{"compound": "Nb2VMo", "space_group": "F-43m, No. 216", "system": "(110) surface, d_slab = 4.5 Å", "method": "WC", "density of electronic states g(E) within roughly 0.2 eV on either side of the Fermi level [states/eV per atom]": 1.459}
{"compound": "Ta4Co5", "space_group": "I4/mmm", "method": "PBEsol", "density of electronic states g(E) within roughly 0.2 eV on either side of the Fermi level [states/eV per atom]": 0.980, "elastic tensor component C11 [GPa]": 270.9, "elastic tensor component C12 [GPa]": 280.2, "elastic tensor component C13 [GPa]": 209.6, "elastic tensor component C33 [GPa]": 307.7, "elastic tensor component C44 [GPa]": 134.7}
{"compound": "Mg3Pd2Ag3", "space_group": "P-62m, No. 189", "system": "(10-10) surface, d_slab = 12.6 Å", "method": "r²SCAN+SOC", "density of electronic states g(E) within roughly 0.2 eV on either side of the Fermi level [states/eV per atom]": 0.307}
{"compound": "FeCu8", "space_group": "I4/mmm, No. 139", "system": "(100) surface, d_slab = 7.6 Å", "method": "HSE06", "remark": "not the ground state", "density of electronic states g(E) within roughly 0.2 eV on either side of the Fermi level [states/eV per atom]": 0.343, "maximum local spin moment [μ_B]": 3.471}
{"compound": "MnIr5", "system": "film, in (010) orientation,, ca. 11 Å thick, outermost iridium exchanged for rhodium", "method": "PBEsol", "density of electronic states g(E) within roughly 0.2 eV on either side of the Fermi level [states/eV per atom]": 1.084, "spin polarization around the Fermi energy [%]": 18.86, "maximum local spin moment [μ_B]": 2.323}
{"compound": "BaPd2Ga", "space_group": "P63/mmc, No. 194", "system": "(10-10) surface, d_slab = 7.6 Å", "method": "r2SCAN", "remark": "doubtful", "density of electronic states g(E) within roughly 0.2 eV on either side of the Fermi level [states/eV per atom]": 0.629}
{"compound": "RuCoSi2", "space_group": "P21, No. 4", "system": "(100) surface, d_slab = 9.1 Å", "method": "LDA", "density of electronic states g(E) within roughly 0.2 eV on either side of the Fermi level [states/eV per atom]": 0.489, "maximum local spin moment [μ_B]": 0.000}
{"compound": "PtCu2Al", "space_group": "F-43m", "system": "(110) surface, 4.2 Å film", "method": "HSE12s", "remark": "doubtful", "density of electronic states g(E) within roughly 0.2 eV on either side of the Fermi level [states/eV per atom]": 0.296}
{"compound": "MnFe7", "space_group": "I4/mmm", "system": "(100) surface, 9.9 Å film", "method": "PBEsol", "density of electronic states g(E) within roughly 0.2 eV on either side of the Fermi level [states/eV per atom]": 1.131, "spin polarization around the Fermi energy [%]": 20.85, "maximum local spin moment [μ_B]": 2.477}
{"compound": "Ti2WB2", "system": "film, in (100) orientation,, with a thickness of about 9 Å, orientation given in the ordered crystal's own axes", "method": "PBEsol", "density of electronic states g(E) within roughly 0.2 eV on either side of the Fermi level [states/eV per atom]": 0.631}
{"compound": "Zr5In3", "system": "film, in (110) orientation,, approximately 8 Å in thickness, {101}-oriented in the parent tetragonal frame, tin in place of the outermost indium", "method": "vdW-DF", "density of electronic states g(E) within roughly 0.2 eV on either side of the Fermi level [states/eV per atom]": 1.117}
{"compound": "Ba2PdCuP2", "space_group": "P-6m2, No. 187", "method": "r2SCAN", "density of electronic states g(E) within roughly 0.2 eV on either side of the Fermi level [states/eV per atom]": 0.255}